Simulation summary

| Crystal | Symmetry | System | Method | Remark | Result |
|---|---|---|---|---|---|
| β-NaFeO2-type magnesium silicon nitride | - | Sb(Si) center, 1 out of 8 | PBE+D3 | - | net spin moment of the cell 1 μB; largest spin moment on one atom 0.421 μB |
| In3PAsSb | P3m1 | - | GGA-PBEsol | - | lowest optical phonon at the zone centre (negative if imaginary) 32.44 cm⁻¹ |
| β-AgMgSb | P4/nmm | (100) surface, 11.1 Å film | GGA-PBE | - | density of states within about 0.2 eV of the Fermi level 0.164 states/eV per atom |
| tetragonal BaCdPF | P4/nmm | v(Ba)[0] center, 32-atom cell, chemical potentials of the pure elements | PBE+D3(BJ) | doubtful: it includes the strain energy of another functional's geometry | formation energy 6.60 eV |
| orthorhombic LaScO3 | Pnma | (001) surface, 11.3 Å film | GGA-PBE | - | electron affinity 1.78 eV |
| Ru2GaBi | P21 | (001) surface, 5.1 Å film | r²SCAN | doubtful: it includes the strain energy of another functional's geometry | surface energy 0.66 J/m2 |
| trigonal InGa3Se3S | P3m1 | Sn(Ga) center (next to 1 Ga and 3 S), 1 out of 12 | PBE+D3(BJ) | doubtful | net spin moment of the cell 0.106 μB; largest spin moment on one atom 0.015 μB |
| hexagonal Ti2SeS | P-6m2 | (11-20) surface plane, t_film = 8.2 Å | vdW-DF-cx | - | density of states within about 0.2 eV of the Fermi level 0.845 states/eV per atom |
| tetragonal LaOI (lanthanum oxyiodide) | P4/nmm | Li(i)[0] center, 24-atom cell, chemical potentials of the pure elements | SCAN | doubtful: it includes the strain energy of another functional's geometry | formation energy 1.13 eV |
| K3NdP2O8 | P21/m | - | GGA-PBEsol | - | lattice constant a 7.412 Å; lattice constant b 5.640 Å; lattice constant c 9.522 Å |
| monoclinic FeVSi2 | P21 | (100) surface plane, t_film = 13.7 Å | GGA-PBEsol | doubtful | density of states within about 0.2 eV of the Fermi level 0.982 states/eV per atom |
| trigonal WSeS (tungsten sulfoselenide) | P-3m1 | 2D form, 1L | PBE+D3(BJ) | - | cleavage energy 0.57 J/m2 |
| hexagonal ZrN (zirconium nitride) | P63/mmc | - | GGA-PBEsol | - | density of states within about 0.2 eV of the Fermi level 0.368 states/eV per atom |
| orthorhombic Sb2Te3 (antimony telluride) | Pnma | 2D form, 1L | PBE+D3(BJ) | - | cleavage energy 0.45 J/m2 |
| monoclinic Ti4AlSi3 | Pm | Ga(Si) center (site 2 of 3), Ga doping level: 8.33% | DFT-LDA | - | density of states within about 0.4 eV of the Fermi level 0.545 states/eV per atom |
| trigonal Ga5AlSb6 | P3m1 | v(Sb)[0] center (site 4 of 6), 36-atom cell, chemical potentials of the pure elements | PBE+D4 | doubtful: it includes the strain energy of another functional's geometry | formation energy 2.97 eV |